Calculations on MgB2Cl8 (P-3m1) with r²SCAN+D3(BJ) (remark: doubtful: it includes the strain energy of another functional's geometry) yield an E_f of -1.23 eV per atom.
With DFT (PBEsol), we obtain for O₆Pb₂SnZr (Pmm2) (keeping the Pb₂TiSnO₆ lattice) a m_h* (harmonic average over directions) of 0.532 m_e.
With GFN1-xTB (tight binding), we obtain for ordered InP₀.₂₅As₀.₇₅ (R3m) (uniaxially strained by +2.4% along [112̄0], zero transverse strain) an energy difference ΔE with respect to the unstrained lattice of 3.965 meV/atom and an axial stress under uniaxial loading (tensile positive) of 1.889 GPa.
With HSE06@PBE, we obtain for a free-standing 2D crystal of S₅SeSnW₂ a computed direct band gap of 0.796 eV.
Calculations on Cu₃O₄Sn (P2/m) (P = 1.5 GPa) with DFT (PBEsol) yield an atomic volume of 12.1 Å3/atom.
Calculations on N₆NbTa₅ (Pmm2) with DFT (PBEsol) yield an atomic volume of 10.6 Å3/atom.
With r²SCAN+SOC, we obtain for CuIrLu₄Zn₂ (R3̄m) (remark: doubtful) an average DOS within approximately ±0.2 eV of the Fermi level of 0.388 states/eV per atom.
Calculations on CaCdO₂ (Pmma) (keeping the CaPbO₂ lattice) with DFT (PBE) (remark: doubtful) yield an average DOS within approximately ±0.4 eV of the Fermi level of 0.023 states/eV per atom.
With PW91, we obtain for δ-AuSn (P63/mmc) (+2% uniaxial strain along [1-100], other dimensions held) a computed VBM–CBM gap of 0.00 eV. In the lab, unstrained AuSn (B8_1, P63/mmc) shows a band gap of 0 eV (a metal, no gap).
Calculations on In₄N₅Y (I4/m) with DFT (PBE) yield a ρ_calc of 7.650 g cm⁻³, a mean distance to the closest neighbouring atom of 2.307 Å, a lattice parameter a of 7.461 Å, a lattice parameter c of 4.822 Å and a mean distance between the indium site and the 6 closest atoms of 2.369 Å.
With PET-OMat-S (machine-learned potential), we obtain for Mg₂S₆SnZr (R3) (remark: without LO-TO splitting) a highest Γ-point phonon frequency of 333 cm⁻¹.
Calculations on η2-AlCu with DFT (PBEsol) yield an average DOS within approximately ±0.2 eV of the Fermi level of 0.208 states/eV per atom and an E − E(P1̄) of 0.53 meV/atom.